Computed values

* B₂NP [P3m1, No. 156]: DFT (PBEsol) (remark: doubtful: the gap is so narrow that the bands may be crossed or inverted) computed bandgap energy 0.1 eV
* ordered MgS₀.₅Se₀.₅ [P-4m2, No. 115]: HSE06 hybrid DFT computed bandgap energy 3.9 eV